Computed values

YHf3N4 (C2/m), (201) surface | r2SCAN | WF 3.15 eV
Y$_{6}$Ir$_{5}$(100) surface (Immm) | r²SCAN+rVV10 | WF 3.48 eV
Y5BS4 (I4/m), (110) surface | r2SCAN | WF 2.43 eV
Mo$_{7}$Tc(211) surface (P4/mmm) | r2SCAN | WF 3.96 eV